We ran r²SCAN+rVV10 on R-3m PdCoO2(01-12) on Fm-3m VH2(110) and found that its work of separation per unit area is 2.75 J m-2, its minimum atom–atom distance between film and substrate is 1.81 angstrom and its work function difference (PdCoO$_2$ minus VH$_2$) is 1.32 eV.
We ran r²SCAN on the (10-11) surface of CuBeAlSi$_2$S$_7$ [P6$_1$] (remark: may be polar) and found that its surface energy per unit area is 0.5 J m-2.
We ran r²SCAN+rVV10 on Ba2CdSiF2 [P63/mmc] and found that its V/N is 25 A^3/atom.
When V (110) in contact with Ca-ended CaZrO$_3$ (010) is calculated with r²SCAN+rVV10 with HSE06 band edges, the n-type Schottky barrier is 0.768 eV.
We ran r²SCAN+rVV10 with HSE06 band edges on the orthorhombic ZnSiN$_2$ (010)/cubic ZnS (110) interface and found that its valence band lineup (ZnSiN$_2$ measured from ZnS) is -0.802 eV and its conduction band lineup (ZnSiN$_2$ measured from ZnS) is 0.673 eV.
When the cubic SrO (100)/tetragonal HfO$_2$ (001) interface, fit 2 is calculated with r²SCAN+rVV10 with HSE06 band edges, the valence band lineup (SrO measured from HfO$_2$) is 2.65 eV and the conduction band lineup (SrO measured from HfO$_2$) is 1.12 eV.
We ran r²SCAN+rVV10 on Cr (110) in contact with HfSiO$_4$ (100) and found that its vertical distance across the interface is 1.72 angstrom.
When the tetragonal InGaSb$_2$ (001) [zincblende (100)]/cubic Ge (100) interface is calculated with r²SCAN+rVV10 with HSE06 band edges, the valence band lineup (InGaSb$_2$ measured from Ge) is -0.137 eV and the conduction band lineup (InGaSb$_2$ measured from Ge) is -0.695 eV.
We ran r²SCAN+rVV10 on the rock-salt MgO (100)/SiO$_2$ (001) [I-42d] interface and found that its minimum atom–atom distance between film and substrate is 1.64 angstrom.
When I-42d CuAlS2(110) on P-43m Cu3TaS4(110) is calculated with r²SCAN+rVV10, the work of separation per unit area is 0.810 J m-2, the minimum atom–atom distance between film and substrate is 2.18 angstrom and the interfacial dipole shift is 0.540 eV.
When P4/mbm RbAlF4(100) on R-3m RbNdO2(0001) is calculated with r²SCAN+rVV10 with HSE06 band edges (remark: 4f levels left out), the valence band lineup (RbAlF$_4$ measured from RbNdO$_2$) is -5.29 eV and the conduction band lineup (RbAlF$_4$ measured from RbNdO$_2$) is -0.418 eV.
When the NiAs/InAs (110) metal-semiconductor junction is calculated with r²SCAN with HSE06 band edges (remark: this method failed a lab check: a barrier's change between two contacts on one III–V crystal; this method failed a lab check: a barrier's change between two nitrides or other such compounds on Si or Ge), the n-type Schottky barrier is -0.421 eV and the p-type Schottky barrier is 0.670 eV.
When Nb(110) on Zr-ended CaZrO3(010) (orthorhombic perovskite structure) is calculated with r²SCAN+rVV10 (remark: this method failed a lab check: a work of adhesion's change between two substrates), the interface separation energy is 2.01 J m-2, the work of adhesion (capped at twice the metal surface energy) is 2.01 J m-2 and the wetting angle is 101 degrees.
When Ni$_4$Be$_2$Zn [I4mm] is calculated with GGA-PBEsol, the net magnetic moment μ is 0.0 Bohr magnetons per atom.
When the cubic TaN (100)/tetragonal BiOCl (001) interface is calculated with r²SCAN+rVV10 (remark: this method failed a lab check: work of separation), the work of separation per unit area is 0.592 J m-2.
When the hexagonal GaN (10-10)/rhombohedral MgCN$_2$ (01-12) interface is calculated with r²SCAN+rVV10 with HSE06 band edges, the valence band lineup (GaN measured from MgCN$_2$) is 0.668 eV and the conduction band lineup (GaN measured from MgCN$_2$) is -1.16 eV.